Formula  Functional  Calculated VBM–CBM gap [eV]
normal spinel In2MgS4  DD-RSH-CAM with spin-orbit coupling  3.30